{"compound": "non-crystalline InGaZnO₄", "system": "In atom (with a share of the trapped electrons; neighbours O at 2.16, 2.18, 2.43 and 2.59 Å; nearest metal Ga at 2.75 Å; 1.73 Å from the defect) at an O vacancy holding one H (charge -1; as H on metal; the missing O was bonded to 1 In, 1 Ga and 1 Zn; nearest metals Ga at 1.4 Å, In at 1.7 Å, Zn at 2.2 Å, Zn at 3.3 Å and In at 3.5 Å)", "method": "r2SCAN", "remark": "a learned potential made the glass; metals trap two of the electrons, and in HSE06 such forms are almost never as stable as charge +1", "gain of s electrons in the atom's sphere (relative to the same atom without the defect)": 0.17}